With r2SCAN, we obtain for the Ba_Al defect in ordered In0.5Al0.5P (space group P-4m2) a Bader charge of the Ba atom (defect charge +2) of 1.39 e and a Bader charge of the Ba atom (defect charge -1) of 1.32 e.